Formula, Space group, Method, Largest lasting moment of a d shell in the paramagnet [μB], Largest instantaneous moment of a d shell [μB], Mass enhancement of the quasiparticles
MgIrRhAl, "F-43m, no. 216", PBEsol+DMFT, 0.042, 1.077, 1.038